HSE06+D3(BJ) run on Zr3TiS2Se6 (C2/m) finished: computed smallest direct gap = 0.789 eV
TM run on tetragonal ZrTiGe₂O₈ (#82), (001) plane strained biaxially by +2.4%, remaining dimensions unchanged finished: computed smallest direct gap = 2.655 eV
rev-vdW-DF2 run on trigonal LuCuP₂Se₆ (#163) finished: computed smallest direct gap = 0.947 eV
HSE03 run on Al4TeSe5 (C2) finished: computed smallest direct gap = 1.554 eV, median energy of the optical transitions = 5.099 eV